Simulation summary

Q: What does PET-OMAD-S (machine-learned potential) give for Zn2Pd5Si [Pbam, orthorhombic]?
A: The shear modulus (VRH average) is 58.67 GPa, the VRH Young's modulus is 157.6 GPa, the Poisson's ratio (Voigt–Reuss–Hill average) is 0.344, the longitudinal acoustic velocity (polycrystalline average) is 4.873 km/s, the v_t (polycrystal) is 2.379 km/s and the Debye temperature (elastic) is 331.4 K.